First-principles data

SiI2N(CH3)2 adsorbed on the silicon-terminated (021) face of the C49 polymorph of TiSi2 (a axis shortest, b axis longest) | rev-vdW-DF2 (remark: some starts fell apart, so it may be short-lived) | r(N–Si) within the adsorbate: 1.93 Å | longest silicon-iodine bond length in the adsorbate: 2.89 Å